Ni$_3$Pd (R-3m) / MACE-MPA-0 (machine-learned potential) / lowest optical phonon at the zone centre (negative if imaginary) 86.30 cm⁻¹
Mo$_6$SnAs (Pm-3) / PET-OMAD-S (machine-learned potential) / lowest optical phonon at the zone centre (negative if imaginary) 115.8 cm⁻¹